DFT results

- Al9NiTi2 in P-1: r²SCAN (remark: doubtful: the cell and its end members may not have kept one structure) energy of mixing from NiAl3 and TiAl3 in the C2/m structure 111.7 meV/atom